When Ru2TiAl3 (Pmmm) is calculated with DFT (LDA), the energy of formation is -0.52 eV per atom.

When Bi2Sb2SeTe5 (Cm) is calculated with PET-MAD-S 1.6 (machine-learned potential) (remark: doubtful: it includes the strain energy of another functional's geometry), the energy of formation is -0.14 eV per atom.

When IrNi3GeSi3 (Pm) is calculated with PW91 (remark: doubtful: it includes the strain energy of another functional's geometry), the energy of formation is -0.47 eV per atom.

We ran SevenNet-0 (machine-learned potential) on indium sodium oxide (In3Na5O4) (I4/mmm, tetragonal) and found that its energy of formation is -0.99 eV per atom.

We ran PBE+U on lithium cobalt manganese oxide (Li2CoMn3O8) (C2/m, monoclinic) and found that its energy of formation is -1.97 eV per atom.

We ran PBE+rVV10L on Na6CTe (P-6m2, hexagonal) (remark: doubtful: it includes the strain energy of another functional's geometry) and found that its energy of formation is 0.19 eV per atom.

We ran DFT-r2SCAN on Ir2Ni6GeSi3 (Pm, monoclinic) (remark: doubtful: it includes the strain energy of another functional's geometry) and found that its energy of formation is -0.47 eV per atom.

When rutile niobium dioxide (P42/mnm, tetragonal) is calculated with DFT-PBEsol, the energy of formation is -2.65 eV per atom. When it is measured, the formation enthalpy is -2.75 eV/atom (rutile type).

We ran PET-MAD-S 1.6 (machine-learned potential) on AlGa3Sb4 (P-43m) and found that its energy of formation is -0.24 eV per atom.

We ran revPBE on L10 NiPt (P4/mmm, tetragonal) (remark: doubtful: it includes the strain energy of another functional's geometry) and found that its energy of formation is -0.07 eV per atom. As measured, Pt0.5Ni0.5 (alloy, Fm-3m) has a formation enthalpy of -9.264 kJ/mol (298 K, solid solution, from solid Pt and Ni).

We ran DFT-PBEsol on strontium aluminum titanium oxide (SrAl2TiO6) (P4/mmm, tetragonal) and found that its energy of formation is -2.71 eV per atom.

When InGaSb2 (P4/mmm) is calculated with PW91, the energy of formation is 0.11 eV per atom.

We ran DFT-r2SCAN on intermetallic FeCo3 (P4/mmm, tetragonal) and found that its energy of formation is -0.02 eV per atom.

When MgSnO2 (Pm) is calculated with r2SCAN+D3(BJ) (remark: doubtful: it includes the strain energy of another functional's geometry), the energy of formation is -2.03 eV per atom.

When MgGa2C2 (P-6m2) is calculated with rev-vdW-DF2 (remark: doubtful: it includes the strain energy of another functional's geometry), the energy of formation is 0.78 eV per atom.

We ran rSCAN on indium gallium aluminum antimonide (InGaAlSb3) (P3m1, trigonal) and found that its energy of formation is -0.23 eV per atom.